DFT results

Within AM05, Mg2Cu3Si (space group P63/mmc) (remark: doubtful: it includes the strain energy of another functional's geometry) is found to have a formation enthalpy of -0.26 eV/atom.
Experiment gives bulk TiO2 (phase not stated) a band gap of 3.0 eV (bulk). Within PBEsol+U, the (001) face of TiO2 (space group Pnma) (18.1 Å thick) is found to have a theoretical band gap Eg of 3.06 eV.
The point defect N_C (site 1 of 2) in Si7C4Ge3 (space group Imm2) (x_N = 12.5%) was studied in PBE, where its density of states N(E) averaged over approximately EF ± 0.4 eV equals 0.143 states/eV per atom.
YSc2In2N5 (space group R3m) was studied in PET-OMat-S (machine-learned potential), where its incompressibility equals 170 GPa.
Within PBE, the (110) surface of CdO (space group F-43m) (5.5 Å film) is found to have an electron affinity of 4.75 eV.
Within PBE, PbGeO3 (space group R3c) is found to have a cell parameter a of 5.509 Å and a lattice parameter c of 13.48 Å.
The point defect Sn_Zn in Zn2Al5 (space group C2/m) (+1.5% biaxial strain in the (001) plane (cubic {311}), 1 in 10 substituted) was studied in PBE, where its cell parameter a equals 9.590 Å, its b lattice parameter equals 2.925 Å, its lattice parameter c equals 8.365 Å, its average distance from the impurity site to the 12 nearest atoms equals 2.976 Å and its relative change in volume per atom equals 0.697 %.
A (100)-oriented slab of MnP (≈8 Å thick, P → Te substitution at the outermost P sites) was studied in LDA, where its average nearest-neighbour interatomic distance equals 2.301 Å, its vertical distance between the top and bottom atoms equals 8.846 Å and its distance from a substituted site to the nearest host atom in the film equals 2.663 Å.